DFT results

At the r2SCAN meta-GGA level, a neutral O vacancy (V_{O}) in scheelite-type calcium molybdenum oxide in I41/a, #88 (O-rich) shows a defect formation enthalpy ΔHf of 5.38 eV. According to r2SCAN meta-GGA, a neutral Ni vacancy in FeCo4Ni8 in I4/m (Ni-rich) has a defect formation enthalpy ΔHf of 1.62 eV.